Calculated properties

## Te diffusion along the Σ9 (221)[1-10] symmetric tilt grain boundary in fcc Ag
r2SCAN meta-GGA results
remark: this method missed its lab check
Em of the Te–vacancy complex on Ag sites, ∥ [1-10]: 0.44 eV
Em of the Te–vacancy complex on Ag sites, ∥ [11-4]: 0.52 eV